{"compound": "GaAs", "space_group": "F-43m", "system": "interstitial Li at the Ga core of the perfect 60° dislocation, Burgers vector 1/2⟨110⟩, line along ⟨110⟩, glide plane (111), core structure: glide set, with a 5/7 ring and a single period, one defect per 16.0 Å of line", "method": "r2SCAN", "nearest-neighbor distance of Li in bulk, q = +1 [Å]": 2.50, "Löwdin atomic charge on Li in the bulk (q = +1) [e]": 0.76}